Formula & Space group & Case & Method & Result \\
\hline
BaCu$_{8}$P$_{4}$ & I4/m & neutral P monovacancy, P-rich & DFT-r2SCAN & E$_{form}$ 1.90 eV \\
beta-ZnP$_{2}$ & P2$_{1}$/c & C-on-P substitution, site 4e at 0.08 0.74 0.89, in the growth that favours it most & r2SCAN with HSE06 band edges & energy of formation for net charge 0 with the electron chemical potential at the VBM 2.01 eV; energy of formation for net charge -1 with the electron chemical potential at the VBM 2.26 eV \\
BaSbO2Cl & Cmcm & Sn on Sb's site, in the growth that favours it most & r2SCAN with HSE06 band edges & ΔH$_{f}$ (E$_{F}$ = E$_{VBM}$ + E$_{g}$/2) 0.63 eV \\
AlN & P42/mnm & N on Al's site & r2SCAN with HSE06 band edges & double donor level (1+/2+) above E$_{v}$ 1.03 eV; double donor level (1+/2+) below E$_{c}$ 4.17 eV; donor level (0/1+) above E$_{v}$ 2.33 eV; donor ionization energy (0/1+) 2.87 eV; acceptor ionization energy (1−/0) 2.54 eV; acceptor level (1−/0) below E$_{c}$ 2.67 eV \\